- P substituted at the Ni position in non-crystalline Ni60Nb40, mean over sites: RPBE on r2SCAN geometries (remark: not checked against measurements; a learned potential made the glass; only 2 sites gave a value; sites were chosen for an easy hop of the host's atom) barrier to hop into a neighbouring Ni vacancy 0.20 eV